When a slab model of the (010) surface of Tl$_{4}$InI$_{5}$ (roughly 10 Å in thickness, outermost In sites occupied by Ag) is calculated with HISS, the theoretical energy band gap is 2.71 eV.

We ran r2SCAN on the (100) surface of CrB-type ScSi (Cmcm) (9.9 Å film) and found that its theoretical energy band gap is 0.00 eV. Measurements on bulk ScSi (Cmcm) find a band gap of 0 eV (metallic, no gap).

We ran HISS on MoRu2Co (P-6m2) and found that its theoretical energy band gap is 0.00 eV.

We ran HSE06 on a (110)-oriented surface of WSnS$_{3}$Se (Imm2) (slab thickness = 5.1 Å) and found that its theoretical energy band gap is 0.00 eV.